Relaxed structures from a DFT study of the gas-phase oxidative addition Ir(acac)(cod) + SiH2Cl2 → Ir(SiH2Cl)(acac)(cod)Cl; acac: acetylacetonate, cod: 1,5-cyclooctadiene

They can include metastable forms and fragments. Learned potentials proposed many of the starting structures.

A free molecule (13 C, 2 Cl, 21 H, 1 Ir, 2 O and 1 Si atoms, singlet), relaxed in ωB97X-D3(BJ):
40
pbc="F F F"
Ir -0.371 0.005 0.453
C 3.699 1.743 0.663
H 4.117 2.71 0.352
H 3.822 1.633 1.753
H 4.253 0.923 0.184
C 2.229 1.613 0.343
O 1.759 0.446 0.478
C 1.518 2.761 -0.066
H 2.078 3.693 -0.128
C 0.175 2.804 -0.448
C -0.422 4.099 -0.94
H 0.328 4.893 -1.049
H -1.192 4.419 -0.221
H -0.925 3.925 -1.902
O -0.655 1.831 -0.446
C -0.948 -1.872 1.391
H -1.262 -1.649 2.415
C 0.433 -1.852 1.14
H 1.081 -1.571 1.975
C 1.09 -2.644 0.014
H 0.519 -3.57 -0.152
H 2.089 -2.96 0.348
C 1.225 -1.842 -1.294
H 1.215 -2.516 -2.168
H 2.195 -1.327 -1.3
C 0.151 -0.783 -1.457
H 0.432 0.072 -2.081
C -1.227 -1.001 -1.265
H -1.906 -0.303 -1.759
C -1.801 -2.38 -0.954
H -2.788 -2.46 -1.429
H -1.165 -3.142 -1.43
C -1.943 -2.65 0.552
H -1.838 -3.727 0.774
H -2.956 -2.369 0.876
Cl -0.377 1.018 2.584
Si -2.62 0.444 1.067
H -3.089 -0.28 2.267
H -2.805 1.9 1.198
Cl -4.118 -0.033 -0.336
